First-principles data

amorphous Si3N4 with 4.3 NH2 and 4.3 NH per nm², reaction [C5H7O2]* + HfCp(OMe)3 → OMe* + [C5H7O2]Hf(C5H5)(OMe)2 (HfCp(OMe)3 = (cyclopentadienyl)trimethoxohafnium) at a full inhibitor layer of acetylacetone (enol) (bound by Hacac + NH2* → C5H7O2* + NH3; 3.4 per nm²), less one molecule per cell,, 1.16 nm² cell, gas at 10 Pa; transition-state theory on r2SCAN+rVV10 (remark: not checked against measurements; an unconfirmed saddle; its edge-sharing tetrahedra may be unusually reactive; one patch of a glass that a learned potential made; the slab has a lower form; with estimated vibrations); log10 of the first-order pre-exponential factor for reaction of the adsorbed species in s⁻¹ at 250 °C 13.1; log10 of the first-order rate constant for reaction of the adsorbed species, in s⁻¹, at 250 °C -13.4
RhSi (rhodium silicide) (P213, #198), Rh self-interstitial (Rh_i), most stable open-site configuration found, dumbbells excluded; r2SCAN + dilute-defect thermodynamics (remark: not checked against measurements); apparent activation energy of defect formation at 300 °C in the perfectly stoichiometric compound 4.11 eV; Arrhenius formation energy at 300 °C in Rh-rich material (0.2 at.% excess Rh) 3.03 eV; Arrhenius formation energy at 300 °C in Si-rich material (0.2 at.% excess Si) 5.25 eV